Computed values

PBE+SOC predicts that Ge2PtZr [Pmn21] (+1.2% biaxial strain in the (010) plane) has a density of states within about 0.2 eV of the Fermi energy of 0.404 states/eV per atom.
PBEsol gives F2STa [P4/mmm] a density of states within about 0.2 eV of the Fermi energy of 0.443 states/eV per atom, an average Fermi velocity of 5.204 10⁵ m/s, a shear modulus (VRH average) of 48.00 GPa, an E_Hill of 126.8 GPa, a second-order elastic constant C11 of 283.9 GPa and a second-order elastic constant C12 of 17.63 GPa.
LDA predicts that CdO2Pb [P4mm] (remark: doubtful: it includes the strain energy of another functional's geometry) has a formation energy of -1.1 eV atom⁻¹.
r2SCAN+D3(BJ) gives Mg2S2Sb [P63/mmc] a cell volume per atom of 24 Å^3/atom.